Calculated properties

PBEsol gives AlGaTe₃ (#9) a theoretical density of 5.144 g/cm3, a mean nearest-neighbour distance of 2.596 Å, an a-axis lattice constant of 7.286 Å, a lattice parameter b of 12.47 Å, a unit-cell edge length c of 7.283 Å and a ∠(a, c) of the conventional cell of 110.6 °.